Simulation summary

Q: What does r2SCAN+rVV10 give for orthorhombic vanadium monoxide (Pmmn)?
A: The heat of formation is -2.28 eV atom⁻¹.
Measurements on VO (face-centred cubic, Fm-3m) find a formation enthalpy of -431.8 kJ/mol (298 K).

Task: estimate the r2SCAN result for Co3Be (P4/mmm).
Answer: heat of formation -0.07 eV atom⁻¹

Q: What does r2SCAN give for tetragonal Ba3Ni2O6 (I4/mmm)?
A: The heat of formation is -2.05 eV atom⁻¹.

Task: estimate the r2SCAN result for Sc2SbAs (R-3m).
Answer: heat of formation -1.34 eV atom⁻¹